Simulation summary

According to optB86b-vdW, the YGeS (101) surface (space group P4/nmm) (10.3 Å film) (remark: doubtful: it includes the strain energy of another functional's geometry) has a specific surface energy of 1.08 J/m2.
At the DSH level, titanium on the antimony site (Ti(Sb)) in RhSbO4 (space group P2_1/c) (25% Ti) (remark: doubtful) shows a theoretical max. energy gap near E_F of 1.071 eV.